{"formula": "diamond cubic Si", "sg": "Fd-3m", "case": "As on Si's site next to interstitial Ni, net spin 0 μB at charge +1 and 1 μB at charge 0", "xc": "HISS + one-dimensional multiphonon theory with HSE06 coupling", "remark": "the pair isn't bound at some charges; depends on the cell's size; from an extrapolated curve; such values missed their lab check badly, and real capture can be far faster", "electron capture cross-section σ_n at room temperature via direct multiphonon emission, defect charge q = +1 before capture [cm²]": 6.6e-15}
{"formula": "the aqueous cleavage of the Zr-O bond of Zr(OH)3-OZr(OH)3 (a cluster model of ZrO2) by F⁻", "case": "3 further explicit waters, etchant at 1 mol/L, a path on which the metal first binds the new group", "xc": "ωB97M-V/SMD//B3LYP-D4", "remark": "this method missed its lab check; the metal has fewer neighbors than in many solids, so may react far more easily than its film; the metal may hold too few waters; ωB97M-V's barriers on metals are below measured ones; forms with a further bridge, which can be much lower, were left out", "ΔG‡ at 25 °C (maximum rise in G from the reactants or any prior minimum) [kJ mol⁻¹]": 53.6}
{"formula": "bare Mo(110) surface", "case": "band of the rock of NH2 bonded to two Mo (one mode per cell) at the reacting site before the step NH2* → NH* + H* (earlier: NH2 is adsorbed alone), in-plane cell area of 1.1 nm²", "xc": "rev-vdW-DF2", "remark": "such values missed their lab check in r2SCAN+rVV10", "wave number (harmonic) [1/cm]": 604}
{"formula": "IrO2", "sg": "P4_2/mnm", "case": "Ge diffusion via vacancies, Ir sublattice, paired with V_Ir, rich limits at the elemental references or the onset of spontaneous vacancy formation, other compounds not considered", "xc": "optB86b-vdW on r2SCAN geometries", "remark": "the same calculation in r2SCAN missed its lab check; diffusion in real samples may be far faster", "Ir-rich activation energy for diffusion via equilibrium vacancies [eV]": 7.63, "O-rich activation energy for diffusion via equilibrium vacancies [eV]": 4.79}
{"formula": "Ga vacancy near the Al2SiO5/GaN(0001) interface", "case": "1.5 Å into the GaN from interface 2, the N face, (000-1), of GaN against Al2SiO5, at a site bonded to 4 N, Fermi level at the VBM of GaN, against α-Ga", "xc": "HSE06", "remark": "one site in one model; the defect moves or rebonds away from this site; a hybrid's energy for a metal is a doubtful reference; not checked against measurements", "formation energy, charge state +2 [eV]": 3.00, "formation energy, charge state +1 [eV]": 4.85}
{"formula": "Ga-Zn-O in the amorphous phase (Ga:Zn at. ratio 1:2)", "case": "H atom (neighbours Ga at 1.63 Å (which has 4 O), Zn at 1.76 Å (3 O); nearest O at 2.46 and 2.52 Å) at an O vacancy with one H 3.9 Å away (charge -1; as H on metal; the missing O was bonded to 1 Ga and 3 Zn; the metals nearest to the vacant site are Zn at 1.5 Å, Zn at 1.6 Å, Zn at 1.8 Å, Zn at 2.0 Å and Zn at 3.3 Å)", "xc": "LAK on r2SCAN geometries", "remark": "such values missed their lab check, which had only other elements; a learned potential made the glass; metals trap two of the electrons, and in HSE06 such forms are almost never as stable as charge +1", "²H NMR quadrupolar coupling parameter C_Q [MHz]": 0.092, "η (EFG)": 0.05}
{"formula": "monoclinic HfO2", "case": "(Zr_{Hf}–Cu_{i}) defect complex, q = +1", "xc": "r²SCAN", "remark": "such values missed their lab check, which had only other elements", "initial-state chemical shift of the hafnium 4f binding energy for one atom 3.1 Å from the centre of the defect, referenced to the perfect lattice [eV]": 0.30, "initial-state chemical shift of the hafnium 4f binding energy for one atom 3.2 Å from the centre of the defect, referenced to the perfect lattice [eV]": 0.31, "initial-state chemical shift of the hafnium 4f binding energy for one atom 3.3 Å from the centre of the defect, referenced to the perfect lattice [eV]": 0.13, "initial-state chemical shift of the hafnium 4f binding energy for one atom 4.1 Å from the centre of the defect, referenced to the perfect lattice [eV]": 0.28}
{"formula": "In-Ga-O in the amorphous phase (In:Ga at. ratio 1:5)", "case": "Ga atom (bonded to 4 O and 1 H; to 4 O without the defect; 1.81 Å from the defect) at an O vacancy holding two H (charge +2; as one H on metal and a hydroxyl; the missing O was bonded to 1 In and 2 Ga; nearest metals Ga at 1.8 Å, Ga at 1.9 Å, In at 2.3 Å, Ga at 3.1 Å and Ga at 3.3 Å)", "xc": "r²SCAN", "remark": "such values missed their lab check; a learned potential made the glass; the sign means little, as η is near 1", "quadrupole interaction constant C_Q of the ⁷¹Ga nucleus [MHz]": 10.7, "η (EFG)": 0.99}
{"formula": "Ni(iPr-dad)2 adsorbed on Ni(111)", "case": "iPr-dad: 1,4-diisopropyl-1,4-diazabutadiene", "xc": "optB88-vdW//rev-vdW-DF2", "remark": "the same calculation in rev-vdW-DF2 missed its lab check on binding energies", "adsorption Gibbs free energy ΔG_ads(T, p) at T = 200 °C and p = 10 Pa, harmonic approximation [eV]": -1.32, "adsorption Gibbs free energy ΔG_ads(T, p) at T = 300 °C and p = 10 Pa, harmonic approximation [eV]": -0.95, "adsorption Gibbs free energy ΔG_ads(T, p) at T = 400 °C and p = 10 Pa, harmonic approximation [eV]": -0.59}
{"formula": "elementary step H2* + F* → HF* + H* on Mo5Si3(110) with Si termination", "xc": "optB88-vdW//rev-vdW-DF2", "remark": "the same calculation in rev-vdW-DF2 missed its lab check; DFT didn't follow the whole path", "activation energy relative to the separately adsorbed reactants [eV]": 0.89}
{"formula": "Mo(CH3C(CH2)(CH3)N)((CH3)3CN)(N(CH3)2)2 adsorbed on Mo/Si-terminated tetragonal MoSi2(110)", "xc": "optB88-vdW//rev-vdW-DF2", "remark": "the same calculation in rev-vdW-DF2 missed its lab check", "E_form using solid Mo and CH4, NH3 and H2 gases as references [eV]": 7.14}
{"formula": "Sn diffusion in bulk hcp Ru", "xc": "RPBE", "remark": "the same calculation in r2SCAN missed its lab check", "Q (formation + migration) [eV]": 4.44}
{"formula": "amorphous oxide with a metal composition of In:Ga:Zn = 1:3:6", "case": "O atom (bonded to 4 Zn at 1.93 to 2.04 Å) (the lower in coupling of 2 such), no defects, quench #6", "xc": "r2SCAN with semicore states", "remark": "such values missed their lab check; a learned potential made the glass", "electric quadrupole coupling constant C_Q of the O-17 nucleus [MHz]": 0.88}
{"formula": "β-SiC", "case": "point defect Ir_{C}, q = +1", "xc": "PBEsol (partly with r2SCAN force constants) + T-matrix", "remark": "not checked against measurements; the defect's scattering is probably a little low; a charged defect's resonance can depend on the cell's size; from a small supercell, whose images affect the defect strongly", "lowest resonance frequency in phonon scattering from the phase shifts, including broad resonances [THz]": 2.6}
{"formula": "SiHF* → SiH* + F* on Ir(100)", "xc": "RPBE//rev-vdW-DF2", "remark": "not checked against measurements", "reaction energy with each species adsorbed separately [eV]": 0.33}
{"formula": "supported Mg_2 cluster on the θ-TaN(0001) surface with a complete NH layer in the next N positions", "case": "not reacted with the substrate", "xc": "PBEsol", "remark": "the same calculation in r2SCAN+rVV10 missed its lab check; an idealized termination", "E(heaped or upright) − E(flat-lying) [eV]": 1.04}
{"formula": "Ta2C", "sg": "P-3m1", "case": "point defect F_{i}, at 1 bar F2, assuming no compound formation", "xc": "RPBE on rescaled r2SCAN geometries", "remark": "not checked against measurements; beyond the dilute limit, so only a formal value", "base-10 logarithm of the solid solubility of fluorine at 100 °C in atoms per matrix atom": -1.5}
{"formula": "gaseous AsMe2(NHtBu)⁺", "case": "doublet, cation of: (tert-butylamino)dimethylarsine", "xc": "ωB97X-D3(BJ)", "energy of zero-point vibrations [eV]": 5.841}
{"formula": "Al", "sg": "Fm-3m", "case": "randomly placed Zr atoms on Al sites, 2.9 per 100 lattice sites", "xc": "PBEsol", "d_min(Zr–Zr) [angstrom]": 2.94, "closest Zr···Al contact [angstrom]": 2.82, "d_min(Al–Al) [angstrom]": 2.77}
{"formula": "model-3 Si dangling bond (back-bonds: 2 Si, 1 O) near SiO2 on Si(001)", "case": "0.7 Å into the Si from interface 2, total charge 0, reaction: Si• + HF → Si-F + H", "xc": "r2SCAN+rVV10", "remark": "one path at one site in one model; not checked against measurements", "ΔE of reaction, isolated reactants to isolated products [eV]": 0.07}
{"formula": "uncoated RuAl(110) substrate", "case": "ordered monolayer of the thiol C18H38S (R-SH → RS* + ½ H2, R = octadecyl)", "xc": "r2SCAN+rVV10 on rev-vdW-DF2 geometries", "remark": "not checked against measurements; r2SCAN+rVV10's magnetism here may be an artefact; a small difference, which magnifies errors", "energy change per molecule added on taking the packing density from 3.19 to 3.99 per nm² (negative if energy is released) [eV]": -4.0, "energy change per molecule added on taking the packing density from 3.99 to 5.32 per nm² (negative if energy is released) [eV]": -2.8}
{"formula": "wet-etch step in which aqueous HF2⁻ breaks the Si-Ge bond of the SiGe cluster model Si(OH)3-Ge(GeH3)3", "case": "1 M etchant, 3 more waters treated explicitly, associative channel", "xc": "PBE0-D3(BJ)/SMD//B3LYP-D4", "remark": "this method missed its lab check; the change with temperature is unreliable; ωB97M-V's barriers for Ge and SiGe are far above those from measured etch rates", "log10(k_Eyring/s⁻¹) per bond at 80 °C with 1 mol/L etchant": 3.0}
{"formula": "pristine Rh(111)", "case": "Cl atom (bonded to Mo, and to 2 Rh of the surface; one of 2 alike) of intact adsorbed MoOCl4, surface coverage 1.01 nm⁻²", "xc": "r2SCAN ΔSCF on r2SCAN+rVV10 geometries", "remark": "not checked against measurements; at best metastable, as a reacted form is lower", "Cl 2p3/2 binding energy shift relative to Cl bonded to Mo in gas-phase MoOCl4 (work function of the adsorbate-free surface added) [eV]": -1.82, "Cl 2p3/2 BE shift, initial-state part (adsorbate-free surface WF added, reference: Cl bonded to Mo in gas-phase MoOCl4) [eV]": 0.77, "electronic relaxation part of the work-function-corrected chlorine 2p3/2 XPS shift vs. Cl attached to Mo in MoOCl4 vapour (Φ of the adsorbate-free surface added) [eV]": -2.59}
{"formula": "aqueous conversion of [Cd(C2H7O7P2)(H2O)4]⁺ (octahedral, singlet, ligand bound by 1 alcohol OH and 1 phosphoryl O, protonated at coordinated alcohol O and phosphoryl O ×3) to [Cd(C2H7O7P2)(H2O)5]⁺ (octahedral, singlet, ligand bound by 1 phosphoryl O, protonated at alcohol O and phosphoryl O ×3)", "case": "balanced by liquid water; ligand, in any protonation state: 1-hydroxyethane-1,1-diphosphonate", "xc": "PBE0-D3(BJ)/SMD//B3LYP-D4 with no outer waters", "remark": "not checked against measurements", "standard Gibbs energy difference (products − reactants) at 25 °C [kJ mol⁻¹]": 5.7}